formula  space group  system  method  remark  mean lateral strain ε$_{lat}$ [%]
monoclinic CuMnO$_2$  -  +0.75% uniaxial strain along [010]  PBEsol  doubtful  -0.232
rhombohedral ordered Sc$_{0.6}$Al$_{0.4}$N  R$\bar{3}$m  -1.5% uniaxial strain along [0001]  PBEsol  -  0.260
Nb3Mo3PtAl  R3  +2% uniaxial strain along [0001]  PBE  -  -0.696
tetragonal AlNi$_3$Zn$_2$  P4/mmm  -1.2% uniaxial strain along [110]  PBE  -  0.535
Ni6BSi2  P-62m  -0.8% uniaxial strain along [0001]  PBEsol  -  0.313
trigonal CMoNTi  P3m1  +0.5% uniaxial strain along [1-100]  PBE  -  -0.098
alpha-cristobalite O$_2$Si  P4$_3$2$_1$2  -2% uniaxial strain along [110]  PBE  -  0.033
2H-CSi  P6$_3$mc  +1.2% uniaxial strain along [1-100]  PBEsol  -  -0.170